BiFeMg2O6 (R3), temperature: 300
functional: Boltzmann equation in the hybrid HSE06
average fractional linewidth Γ/ω at T = 300 K from the HSE06 phonon BTE: 1.55 %
fractional contribution of the wave-like channel to κph at T = 300 K (BTE, HSE06 force constants): 3.59 %

samarium dititanate (Sm2Ti2O7) (Fd-3m)
functional: Boltzmann equation in the hybrid HSE06
average fractional linewidth Γ/ω at T = 300 K from the HSE06 phonon BTE: 30.73 %

LaCrPO6 (Cc), temperature: 300
functional: Boltzmann equation in the hybrid HSE06
average fractional linewidth Γ/ω at T = 300 K from the HSE06 phonon BTE: 3.04 %
fractional contribution of the wave-like channel to κph at T = 300 K (BTE, HSE06 force constants): 15.61 %

CuMnRbS2 (Cmme), temperature: 300
functional: Boltzmann equation in the hybrid HSE06
average fractional linewidth Γ/ω at T = 300 K from the HSE06 phonon BTE: 9.15 %

AlMoO3 (C2/c), temperature: 300
functional: Boltzmann equation in the hybrid HSE06
average fractional linewidth Γ/ω at T = 300 K from the HSE06 phonon BTE: 0.70 %
fractional contribution of the wave-like channel to κph at T = 300 K (BTE, HSE06 force constants): 1.64 %

perovskite gadolinium manganite, temperature: 300
functional: Boltzmann equation in the hybrid HSE06
average fractional linewidth Γ/ω at T = 300 K from the HSE06 phonon BTE: 2.01 %
fractional contribution of the wave-like channel to κph at T = 300 K (BTE, HSE06 force constants): 7.44 %

CsK2Ho(PO4)2 (P-3m1)
functional: Boltzmann equation in the hybrid HSE06
average fractional linewidth Γ/ω at T = 300 K from the HSE06 phonon BTE: 16.18 %

AuLa4Te3 (Pm-3m), temperature: 300
functional: Boltzmann equation in the hybrid HSE06
average fractional linewidth Γ/ω at T = 300 K from the HSE06 phonon BTE: 1.34 %
fractional contribution of the wave-like channel to κph at T = 300 K (BTE, HSE06 force constants): 5.80 %

Cl3CuMn (R-3), temperature: 300
functional: Boltzmann equation in the hybrid HSE06+D3
average fractional linewidth Γ/ω at T = 300 K from the HSE06 phonon BTE: 7.67 %
fractional contribution of the wave-like channel to κph at T = 300 K (BTE, HSE06 force constants): 10.49 %

tetracalcium trialuminate (Ca4Al6O13) (I-43m), temperature: 300
functional: Boltzmann equation in the hybrid HSE06
average fractional linewidth Γ/ω at T = 300 K from the HSE06 phonon BTE: 1.30 %

MnS14Sn2Tm6 (P3), temperature: 300
functional: Boltzmann equation in the hybrid HSE06
average fractional linewidth Γ/ω at T = 300 K from the HSE06 phonon BTE: 2.66 %
fractional contribution of the wave-like channel to κph at T = 300 K (BTE, HSE06 force constants): 22.55 %

Y5CuS4 (I4/m), temperature: 300
functional: Boltzmann equation in the hybrid HSE06
average fractional linewidth Γ/ω at T = 300 K from the HSE06 phonon BTE: 0.70 %
fractional contribution of the wave-like channel to κph at T = 300 K (BTE, HSE06 force constants): 0.71 %

Au2CsCuS2 (C2/m)
functional: Boltzmann equation in the hybrid HSE06
average fractional linewidth Γ/ω at T = 300 K from the HSE06 phonon BTE: 9.00 %

F6MgNi2 (P-31m), temperature: 300
functional: Boltzmann equation in the hybrid HSE06
average fractional linewidth Γ/ω at T = 300 K from the HSE06 phonon BTE: 1.37 %
fractional contribution of the wave-like channel to κph at T = 300 K (BTE, HSE06 force constants): 4.24 %

Li2VF4 (Imma), temperature: 300
functional: Boltzmann equation in the hybrid HSE06
average fractional linewidth Γ/ω at T = 300 K from the HSE06 phonon BTE: 6.33 %
fractional contribution of the wave-like channel to κph at T = 300 K (BTE, HSE06 force constants): 14.65 %

Li3Ni5O10 (P-1), temperature: 300
functional: Boltzmann equation in the hybrid HSE06
average fractional linewidth Γ/ω at T = 300 K from the HSE06 phonon BTE: 2.99 %
fractional contribution of the wave-like channel to κph at T = 300 K (BTE, HSE06 force constants): 10.87 %

sodalite-type Al6O12SeSr4, temperature: 300
functional: Boltzmann equation in the hybrid HSE06
average fractional linewidth Γ/ω at T = 300 K from the HSE06 phonon BTE: 3.54 %

Mg3NiO4 (Pm-3m), temperature: 300
functional: Boltzmann equation in the hybrid HSE06
average fractional linewidth Γ/ω at T = 300 K from the HSE06 phonon BTE: 0.94 %
fractional contribution of the wave-like channel to κph at T = 300 K (BTE, HSE06 force constants): 1.71 %

LiCuF2 (R-3m), temperature: 300
functional: Boltzmann equation in the hybrid HSE06
average fractional linewidth Γ/ω at T = 300 K from the HSE06 phonon BTE: 9.77 %

Ra5Nb4O15 (P-3m1), temperature: 300
functional: Boltzmann equation in the hybrid HSE06
average fractional linewidth Γ/ω at T = 300 K from the HSE06 phonon BTE: 16.41 %

GaCrF6 (R-3), temperature: 300
functional: Boltzmann equation in the hybrid HSE06
average fractional linewidth Γ/ω at T = 300 K from the HSE06 phonon BTE: 1.91 %
fractional contribution of the wave-like channel to κph at T = 300 K (BTE, HSE06 force constants): 4.46 %

LuO4W (P2/c), temperature: 300
functional: Boltzmann equation in the hybrid HSE06
average fractional linewidth Γ/ω at T = 300 K from the HSE06 phonon BTE: 2.25 %
fractional contribution of the wave-like channel to κph at T = 300 K (BTE, HSE06 force constants): 5.37 %

F6Li2V (P42/mnm)
functional: Boltzmann equation in the hybrid HSE06
average fractional linewidth Γ/ω at T = 300 K from the HSE06 phonon BTE: 12.09 %

nickel tungstate (NiWO4) (P2/c), temperature: 300
functional: Boltzmann equation in the hybrid HSE06
average fractional linewidth Γ/ω at T = 300 K from the HSE06 phonon BTE: 1.76 %
fractional contribution of the wave-like channel to κph at T = 300 K (BTE, HSE06 force constants): 3.89 %

Se4Sn3 (R-3m), temperature: 300
functional: Boltzmann equation in the hybrid HSE06+D3
average fractional linewidth Γ/ω at T = 300 K from the HSE06 phonon BTE: 2.06 %
fractional contribution of the wave-like channel to κph at T = 300 K (BTE, HSE06 force constants): 6.74 %

F6PdSn (R-3), temperature: 300
functional: Boltzmann equation in the hybrid HSE06
average fractional linewidth Γ/ω at T = 300 K from the HSE06 phonon BTE: 4.00 %
fractional contribution of the wave-like channel to κph at T = 300 K (BTE, HSE06 force constants): 8.25 %

Cu2GaTe3 (Cc)
functional: Boltzmann equation in the hybrid HSE06
average fractional linewidth Γ/ω at T = 300 K from the HSE06 phonon BTE: 1.21 %

orthorhombic CrVO4 (Cmcm), temperature: 300
functional: Boltzmann equation in the hybrid HSE06
average fractional linewidth Γ/ω at T = 300 K from the HSE06 phonon BTE: 0.66 %
fractional contribution of the wave-like channel to κph at T = 300 K (BTE, HSE06 force constants): 0.85 %

InNTiZr (P63mc), temperature: 300
functional: Boltzmann equation in the hybrid HSE06
average fractional linewidth Γ/ω at T = 300 K from the HSE06 phonon BTE: 0.67 %
fractional contribution of the wave-like channel to κph at T = 300 K (BTE, HSE06 force constants): 0.22 %

Cu8GeS6 (Pmn21), temperature: 300
functional: Boltzmann equation in the hybrid HSE06
average fractional linewidth Γ/ω at T = 300 K from the HSE06 phonon BTE: 21.68 %

tetragonal cesium azide
functional: Boltzmann equation in the hybrid HSE06
average fractional linewidth Γ/ω at T = 300 K from the HSE06 phonon BTE: 50.84 %

BMnO3 (C2/c), temperature: 300
functional: Boltzmann equation in the hybrid HSE06
average fractional linewidth Γ/ω at T = 300 K from the HSE06 phonon BTE: 1.05 %
fractional contribution of the wave-like channel to κph at T = 300 K (BTE, HSE06 force constants): 2.03 %